Simulation summary

Crystal; Symmetry; Functional; Lightness in the CIE L*a*b* color space; a* (CIELAB colour); b* (CIELAB color); Metric chroma C*ab
Rh2SnSb; Pmc21; DFT (r2SCAN); 77; 1; 5; 5
SrPdSnSi2; I4mm; DFT (r2SCAN); 76; 1; -4; 4